Calculated properties

SrHfO3 (R-3, no. 148), +2% equibiaxial strain in (0001), other strain components zero | r2SCAN | mean distance to the closest neighbouring atom 2.159 Å | min. O–1NN distance 2.075 Å | longest O bond length in the first coordination shell 2.177 Å
SrCd3O4 (Pm-3m, no. 221) | WC | electronic DOS in a window of about ±0.2 eV centered on the Fermi energy 0.160 states/eV per atom